cubic lead(II) selenide [Fm-3m, #225], coherent (111) twin boundary with cations at the boundary plane, repeated every 28 Å by TASK on r2SCAN geometries (remark: not checked against measurements) => calculated Eg without the fault 1.417 eV